trigonal BiBaSbO6 (#149)
functional: r²SCAN
mean electron effective mass: 0.51 electron masses

tetragonal ordered HgSn0.5Ge0.5P2 (#82)
functional: PBE0-1/3
volume: 23.5 Å³ per atom

monoclinic ordered Ga0.25In0.75As0.75Sb0.25 (#8)
functional: r²SCAN
mean distance from the In site to its 4 nearest neighbours: 2.679 Å

tetragonal Al3Ir2Mn (#123)
functional: r²SCAN
calculated band gap: 0.00 eV

monoclinic ZnCu2SiSSe3 (#8), +1.6% biaxial strain in the (001) plane
functional: GGA-PBEsol
calculated smallest direct gap: 0.487 eV

tetragonal AgCaSr2 (#99)
functional: r²SCAN
formation energy: -0.12 eV per atom

GdGa3O6 (R3), +2.4% uniaxial strain along [0001]
functional: RS-DDH
net magnetic moment: 0.70 μB per atom

trigonal HgNaCsF6 (#156)
functional: PET-MAD-S 1.6 (machine-learned potential)
volume: 19.0 Å³ per atom

tetragonal ordered MgS0.8Te0.2 (#119)
functional: LDA
elastic constant C13: 49.76 GPa
elastic constant C33: 60.87 GPa
elastic constant C44: 23.20 GPa
Poisson's ratio (Hill average): 0.366
longitudinal speed of sound in a polycrystal: 5.408 km/s
transverse speed of sound in a polycrystal: 2.485 km/s

cubic Ir4PtNb (#216)
functional: HSE
lowest optical phonon at the zone centre (negative if imaginary): -100.9 cm⁻¹

rhombohedral InScNa2Cl6 (#146)
functional: r²SCAN+SOC
formation energy: -2.00 eV per atom

trigonal Co2ZrLaGe2 (#164)
functional: WC
density of states within about 0.2 eV of the Fermi level: 0.642 states/eV per atom

orthorhombic MnMo3 (#65)
functional: GGA-PBEsol
bulk modulus: 261 GPa

tetragonal AlNi3Ti2 (#123), on the lattice of Ti2Ru3Al
functional: GGA-PBEsol
mean distance to the nearest neighbour: 2.611 Å
mean distance from the Ni site to its 8 nearest neighbours: 2.618 Å

cubic H (#205)
functional: r²SCAN+D3(BJ)
calculated smallest direct gap: 10.65 eV
experimental value: H2 (solid, P63/mmc): optical gap 11.1 eV (solid hydrogen, absorption edge, approximate)

monoclinic HgSnBaO2Cl2 (#8), on the lattice of SnPbHgO2Cl2
functional: DD-r²SCANH
calculated smallest direct gap: 4.308 eV

tetragonal KHI2 (#140)
functional: PET-OMat-S (machine-learned potential)
shear modulus (Hill average): 4.64 GPa
Young's modulus (Hill average): 11.89 GPa
elastic constant C11: 17.15 GPa
elastic constant C12: 11.62 GPa
elastic constant C13: 3.66 GPa
elastic constant C33: 12.81 GPa

cubic PtSi2 (#225)
functional: vdW-DF-C09
formation energy: -0.40 eV per atom

monoclinic Al6NbTi (#12)
functional: SevenNet-l3i5 (machine-learned potential)
remark: without LO-TO splitting
highest zone-center phonon frequency: 329 cm⁻¹

cubic AgLaMgNa (#216)
functional: r²SCAN
density of states within about 0.2 eV of the Fermi level: 0.902 states/eV per atom
mean Fermi velocity: 3.485 10⁵ m/s
Drude plasma energy (mean over directions): 3.875 eV
resistivity times mean free path, ρλ (mean over directions): 13.41 10⁻¹⁶ Ω m²

rhombohedral SnKP (#160)
functional: MACE-MPA-0 (machine-learned potential)
elastic constant C44: 16.52 GPa
Poisson's ratio (Hill average): 0.238
longitudinal speed of sound in a polycrystal: 3.988 km/s
transverse speed of sound in a polycrystal: 2.338 km/s
elastic Debye temperature: 249.7 K

rhombohedral ordered In0.5Ga1.5O3 (#148)
functional: AM05
formation energy: -1.71 eV per atom

rhombohedral ordered GeS0.6Se0.4 (#166)
functional: PET-MAD-S 1.6 (machine-learned potential)
volume: 20.9 Å³ per atom

orthorhombic CuRuZr4 (#65), -0.5% biaxial strain in the (100) plane
functional: GGA-PBEsol
density of states within about 0.2 eV of the Fermi level: 0.628 states/eV per atom
energy relative to the unstrained cell: 0.572 meV/atom
mean in-plane stress, positive in tension: -0.993 GPa